formula & space group & system & functional & remark & highest-frequency Γ mode without LO–TO splitting [cm-1] \\
\hline
tetragonal Co$_{2}$PtPdSi$_{2}$ & No. 99 & +0.75% uniaxial strain along [110] & DFT-PBEsol & without LO-TO splitting & 435 \\